Computed values

When the reaction [C4H3S]* + Mo(CO)6 → [C4H3S]Mo(CO)5* + CO at a full inhibitor layer of thiophene (bound by thiophene → C4H3S* + ½ H2; 3.9 per nm²) on clean TiN(100) surface (surface cell area 1.78 nm²) is calculated with r2SCAN+rVV10, the Mo–S distance between the reacting atoms in the transition state is 3.07 angstrom and the Mo–C distance between the reacting atoms in the transition state is 3.16 angstrom.